First-principles data

| formula | space group | case | method | remark | surface energy [J/m²] |
|---|---|---|---|---|---|
| ordered NiGe0.5Si0.5 | Pmc21, no. 26 | (010) surface plane, slab thickness = 16.9 Å | MACE-MPA-0 (machine-learned potential) | - | 1.86 |
| MgSc3Pd2 | P4/mmm | (110) surface, 7.1 Å film | GGA-PBEsol | - | 1.27 |
| Ni2AuIn2 | P4/mbm, no. 127 | (100) surface plane, slab thickness = 13.7 Å | r²SCAN | - | 1.45 |
| Y5Ru4Ni | P4/mmm, no. 123 | (110) surface plane, slab thickness = 4.8 Å | HSE06 | doubtful: it includes the strain energy of another functional's geometry | 1.44 |
| Co3Ni | R-3m, no. 166 | (11-20) surface plane, slab thickness = 3.7 Å | HSE06 | doubtful: it includes the strain energy of another functional's geometry | 1.93 |
| B2 VTc | - | (110) surface plane, slab thickness = 8.5 Å | r²SCAN | - | 3.24 |
| RbBS3 | P21/c, no. 14 | (001) surface plane, slab thickness = 8.4 Å | GGA-PBEsol | - | 0.31 |
| LaIrSbO | P4/nmm, no. 129 | (100) surface plane, slab thickness = 8.4 Å | GGA-PBEsol | - | 1.09 |
| SrNiCu2 | R-3m, no. 166 | (11-20) surface plane, slab thickness = 6.2 Å | HSE06 | doubtful: it includes the strain energy of another functional's geometry | 1.03 |
| Ta2NbW3Mo6 | Immm | (001) surface, 13.4 Å film | HSE06 | doubtful: it includes the strain energy of another functional's geometry | 3.29 |
| CoVO4 | C2/m, no. 12 | (001) surface plane, slab thickness = 17.8 Å | HISS | doubtful: it includes the strain energy of another functional's geometry | 1.02 |
| CuBiS2 | Fdd2 | (100) surface, 5.7 Å film | LDA | doubtful: it includes the strain energy of another functional's geometry | 0.57 |
| Mn2ZnO6 | P-31m, no. 162 | (10-10) surface plane, slab thickness = 12.4 Å | PET-OMat-S (machine-learned potential) | - | 0.84 |
| CaYRh2 | P4/mmm, no. 123 | (110) surface plane, slab thickness = 9.5 Å | LDA | doubtful: it includes the strain energy of another functional's geometry | 1.55 |
| Ca2RuSi2 | C2/m | (010) surface, 4.3 Å film | GGA-PBEsol | - | 1.26 |
| Nb2Mo | I4/mmm, no. 139 | (001) surface plane, slab thickness = 4.9 Å | GGA-PBEsol | - | 2.70 |